Computed values

HSE06 hybrid DFT gives CoRh3Te4Br4 in R3m (remark: doubtful: it includes the strain energy of another functional's geometry) an excess enthalpy over a mechanical mixture of R3m CoTeBr and R3m RhTeBr of 2.574 meV/atom.